substitutional Hf on the W site with an adjacent H adatom in freestanding single-layer 2H-WSe₂ was studied in HSE06 hybrid DFT (remark: the same atoms are lower as another defect; not checked against measurements), where its pair binding energy (neutral defects, energy released on pairing) equals 1.55 eV.